formula  space group  method  aggregate Young's modulus Y (VRH) [GPa]  ν_VRH  harmonic mean of the directional hole effective masses [mₑ]
hexagonal ordered Mg0.75Hg0.25O  P-6m2  PBEsol  47.45  0.432  0.440